First-principles data

Calculations on the reaction Si-H + NH3 → Si-NH2 + H2 of one molecule with one Si-H bond in hydrogenated amorphous silicon carbonitride (SiCN:H) with 21% H (modelled as Si46N32C26H28) (at one 1.48 Å bond picked as typical, with the attacked Si bonded to 1 H, 1 N and 2 C, and the leaving H to 1 Si) with r2SCAN on r2SCAN+rVV10 geometries (remark: not checked against measurements; the glass is a bond-switching model; this glass's gap and easiest reactions may be those of defects) yield an initial-state energy (molecule next to the bond) referenced to the free gas and the bare glass of -0.15 eV.
Calculations on the reaction Si-H + CH3OH → Si-OCH3 + H2 of one molecule with one Si-H bond in a-SiN:H ([H] = 20 at.%, cell composition Si₄₄N₆₂H₂₆) (at one 1.48 Å bond picked as typical, with the attacked Si bonded to 1 H and 3 N, and the leaving H to 1 Si) with PBE0-D3(BJ) on r2SCAN+rVV10 geometries (remark: not checked against measurements; the glass is a bond-switching model) yield an initial-state energy (molecule next to the bond) referenced to the free gas and the bare glass of -0.07 eV.
With r2SCAN+rVV10, we obtain for the reaction Si-CH3 + HCl → Si-Cl + CH4 of one molecule with one Si-CH3 bond in porous OSG (SiCOH) with CH3/Si = 2/3 (Si₂₇C₁₈O₄₅H₅₄ cell) (at one 1.83 Å bond picked as typical, with the attacked Si bonded to 3 O and 1 C, and the leaving C to 3 H and 1 Si at angles of 110°, 111° and 111° to the bond) (remark: not checked against measurements; the glass is a bond-switching model) an initial-state energy (molecule next to the bond) referenced to the free gas and the bare glass of -0.40 eV.
Calculations on the reaction Si-O + HCl → Si-Cl + H-O of one molecule with one Si-O bond in phosphosilicate glass (PSG) with P:Si = 1:8 (Si₃₂P₄O₇₄ model) (at one 1.63 Å bond picked for a low product, with the attacked Si bonded to 4 O, and the leaving O to 2 Si at an angle of 137° to the bond) with r2SCAN on r2SCAN+rVV10 geometries (remark: not checked against measurements; the glass is a bond-switching model; the starting state may be no true minimum) yield an initial-state energy (molecule next to the bond) referenced to the free gas and the bare glass of -0.17 eV.
Calculations on the reaction Si-O + H2O → Si-OH + H-O of one molecule with one Si-O bond in amorphous SiOCN with 11% H (modelled as Si40O40N18C10H14) (at one 1.66 Å bond picked as typical, with the attacked Si bonded to 2 O, 1 N and 1 C, and the leaving O to 2 Si at an angle of 120° to the bond) with r2SCAN+rVV10 (remark: not checked against measurements; the glass is a bond-switching model) yield an initial-state energy (molecule next to the bond) referenced to the free gas and the bare glass of -0.51 eV.
With PBE0-D3(BJ) on r2SCAN+rVV10 geometries, we obtain for the reaction Si-O + HF → Si-F + H-O of one molecule with one Si-O bond in Si₂N₂O in the amorphous state (at one 1.63 Å bond picked for a low transition state, with the attacked Si bonded to 3 O and 1 N, and the leaving O to 2 Si at an angle of 120° to the bond) (remark: not checked against measurements; a learned potential made the glass) an initial-state energy (molecule next to the bond) referenced to the free gas and the bare glass of -0.48 eV.
With r2SCAN on r2SCAN+rVV10 geometries, we obtain for the reaction Si-N + CH3OH → Si-OCH3 + H-N of one molecule with one Si-N bond in hydrogenated amorphous silicon carbonitride (SiCN:H) with 39% H (modelled as Si36N22C28H54) (at one 1.77 Å bond picked as typical, with the attacked Si bonded to 1 N and 3 C, and the leaving N to 3 Si at angles of 113° and 119° to the bond) (remark: not checked against measurements; the glass is a bond-switching model) an initial-state energy (molecule next to the bond) referenced to the free gas and the bare glass of -0.07 eV.
With rev-vdW-DF2 on r2SCAN+rVV10 geometries, we obtain for the reaction Si-O + H2O → Si-OH + H-O of one molecule with one Si-O bond in B- and P-doped silica glass with B:P:Si = 3:2:14 (simulated as Si₂₈B₆P₄O₇₅) (at one 1.62 Å bond picked for a low transition state, with the attacked Si bonded to 4 O, and the leaving O to 2 Si at an angle of 133° to the bond) (remark: not checked against measurements; the glass is a bond-switching model) an initial-state energy (molecule next to the bond) referenced to the free gas and the bare glass of -0.95 eV.
Calculations on the reaction Ge-O + H2O → Ge-OH + H-O of one molecule with one Ge-O bond in GeO₂ in the amorphous state (at one 1.75 Å bond picked for a low transition state, with the attacked Ge bonded to 4 O, and the leaving O to 2 Ge at an angle of 126° to the bond) with rev-vdW-DF2 on r2SCAN+rVV10 geometries (remark: not checked against measurements; a learned potential made the glass) yield an initial-state energy (molecule next to the bond) referenced to the free gas and the bare glass of -0.59 eV.
Calculations on the reaction Si-O + HF → Si-F + H-O of one molecule with one Si-O bond in bond-switching model of amorphous SiO₂ at normal density (at one 1.64 Å bond picked for a low transition state, with the attacked Si bonded to 4 O, and the leaving O to 2 Si at an angle of 129° to the bond) with r2SCAN on r2SCAN+rVV10 geometries (remark: not checked against measurements; the glass is a bond-switching model) yield an initial-state energy (molecule next to the bond) referenced to the free gas and the bare glass of -0.45 eV.
With rev-vdW-DF2 on r2SCAN+rVV10 geometries, we obtain for the reaction Sc-O + H2O → Sc-OH + H-O of one molecule with one Sc-O bond in Sc₂O₃ in the amorphous state (at one 2.02 Å bond picked for a low transition state, with the attacked Sc bonded to 6 O, and the leaving O to 3 Sc at angles of 98° and 123° to the bond) (remark: not checked against measurements; a learned potential made the glass; other bonds change too; the search is unsure in glasses with a metal) an initial-state energy (molecule next to the bond) referenced to the free gas and the bare glass of 0.04 eV.
Calculations on the reaction Si-C + HCl → Si-Cl + H-C of one molecule with one Si-C bond in OSG network (SiCOH) of composition Si₃₂C₁₆O₄₈H₃₂ whose bridging units are 25% CH₂ (at one 1.87 Å bond picked for a low transition state, with the attacked Si bonded to 2 O and 2 C, and the leaving C to 2 H and 2 Si at angles of 108°, 108° and 120° to the bond) with PBE0-D3(BJ) on r2SCAN+rVV10 geometries (remark: not checked against measurements; the glass is a bond-switching model) yield an initial-state energy (molecule next to the bond) referenced to the free gas and the bare glass of -0.31 eV.
With rev-vdW-DF2 on r2SCAN+rVV10 geometries, we obtain for the reaction Si-OH + HCl → Si-Cl + H2O of one molecule with one Si-OH bond in amorphous SiO2 with one OH group to six Si (modelled as Si36O75H6) (at one 1.62 Å bond picked for a low transition state, with the attacked Si bonded to 4 O, and the leaving O to 1 H and 1 Si at an angle of 118° to the bond) (remark: not checked against measurements; the glass is a bond-switching model) an initial-state energy (molecule next to the bond) referenced to the free gas and the bare glass of -0.52 eV.
With r2SCAN on r2SCAN+rVV10 geometries, we obtain for the reaction Si-Si + HCl → Si-Cl + H-Si of one molecule with one Si-Si bond in hydrogenated amorphous silicon carbide (SiC:H) with 42% H (modelled as Si40C44H60) (at one 2.4 Å bond picked for a low transition state, with the attacked Si bonded to 3 C and 1 Si, and the leaving Si to 3 C and 1 Si at angles of 96°, 101° and 118° to the bond) (remark: not checked against measurements; the glass is a bond-switching model) an initial-state energy (molecule next to the bond) referenced to the free gas and the bare glass of -0.03 eV.
With r2SCAN on r2SCAN+rVV10 geometries, we obtain for the reaction Si-CH3 + H2O → Si-OH + CH4 of one molecule with one Si-CH3 bond in amorphous organosilicate dielectric (SiCOH) averaging 0.33 methyl groups per silicon atom (simulated as Si₃₀C₁₀O₅₅H₃₀) (at one 1.83 Å bond picked for a low transition state, with the attacked Si bonded to 3 O and 1 C, and the leaving C to 3 H and 1 Si at angles of 110°, 111° and 112° to the bond) (remark: not checked against measurements; the glass is a bond-switching model) an initial-state energy (molecule next to the bond) referenced to the free gas and the bare glass of 0.18 eV.
Calculations on the reaction Si-O + NH3 → Si-NH2 + H-O of one molecule with one Si-O bond in Al₂SiO₅ in the amorphous state (at one 1.61 Å bond picked as typical, with the attacked Si bonded to 4 O, and the leaving O to 1 Si and 1 Al at an angle of 150° to the bond) with PBE0-D3(BJ) on r2SCAN+rVV10 geometries (remark: not checked against measurements; a learned potential made the glass; other bonds change too; the search is unsure in glasses with a metal) yield an initial-state energy (molecule next to the bond) referenced to the free gas and the bare glass of 1.36 eV.